DFT results

Q: What does r2SCAN + SOC give for electron transport in strontium copper zirconium sulfide (Sr₂Cu₂ZrS₅) (C2/m, No. 12) (remark: The undoped crystal's own electrons and holes change the coefficient by 10 μV/K or more up to 10¹⁹ per cm³ at 600 K and up to 10²⁰ at 900 K, and the second set's often at heavier doping and lower temperature too. Those values hang on the gap, and on giving electrons and holes the same relaxation time. r2SCAN usually makes a gap too narrow. HSE06 gives these bands a gap of 0.91 eV)?
A: The peak relaxation-time-normalized power factor at room temperature with S at least 100 μV K⁻¹ in absolute value is 5.2 ×10¹⁰ W/(m K² s).

Q: What does r²SCAN give for BaZr3O4F6 (Fm-3m)?
A: The αe is 7.65, the Fröhlich α (holes) is 18.1 and the effective LO phonon energy ħω_LO is 65 meV.

Q: What does HSE06 + SOC give for electron transport in copper titanium sulfide (Cu₂TiS₃) (C2/m, No. 12)?
A: The thermopower at room temperature for a doping level of 1e+18 cm⁻³ is -565 μV/K, the thermopower at room temperature for a doping level of 1e+19 cm⁻³ is -367 μV/K, the thermopower at room temperature for a doping level of 1e+20 cm⁻³ is -179 μV/K and the thermopower at room temperature for a doping level of 1e+21 cm⁻³ is -35 μV/K.

Task: estimate the r²SCAN result for the inner-shell 3d electrons of Sr atoms in strontium platinum germanide (Sr₂PtGe₃) (Fmmm, No. 69) (reference: strontium, in space group 225).
Answer: Fermi-level-referenced binding energy (BE) 133.05 eV, XPS chemical shift -1.15 eV, initial-state contribution to the binding energy shift -1.48 eV and final-state contribution to the core-level shift 0.33 eV

Task: estimate the r²SCAN result for intermetallic Nb₂RuPtSn₂ (I4̄2d, No. 122).
Answer: longitudinal e_max 1.24 C/m², longitudinal d_max 8.5 pC/N, highest shear-mode piezoelectric charge coefficient 16.3 pC/N, absolute hydrostatic piezoelectric constant dh 0.0 pC/N, maximum g33 over all directions 27.8 mV m/N and (k_t²)_max 1.9 %

Q: What does r2SCAN + SOC give for electrons in Na2UTe2O10 (C2/m) (remark: The electrons are so heavy that they may hop rather than move in bands, which the calculation assumes)?
A: The thermopower at room temperature for a doping level of 1e+18 cm⁻³ is -767 μV/K, the thermopower at room temperature for a doping level of 1e+19 cm⁻³ is -569 μV/K, the thermopower at room temperature for a doping level of 1e+20 cm⁻³ is -369 μV/K and the thermopower at room temperature for a doping level of 1e+21 cm⁻³ is -162 μV/K.

Task: estimate the r²SCAN result for Na2HfSi2O7 (P-1).
Answer: high-frequency edge of the phonon DOS 1147 cm^-1, highest LO phonon frequency at Γ 1147 cm^-1, mean vibrational frequency 427 cm^-1, ΘD from the first moment of the phonon DOS 818 K, width of the largest phonon bandgap 136 cm^-1 and zero-point vibrational energy (ZPVE) 79.3 meV per atom

Q: What does r²SCAN give for lanthanum titanium tantalum oxide (LaTiTaO₆) (Pna2₁, No. 33)?
A: The longitudinal e_max is 3.42 C/m², the longitudinal d_max is 10.9 pC/N, the highest shear-mode piezoelectric charge coefficient is 11.8 pC/N, the absolute hydrostatic piezoelectric constant dh is 6.0 pC/N, the maximum g33 over all directions is 8.1 mV m/N and the (k_t²)_max is 2.4 %.